Simulation summary

[r²SCAN+rVV10] La2Y2CBi2 (I4/mmm): formation energy = -0.95 eV atom⁻¹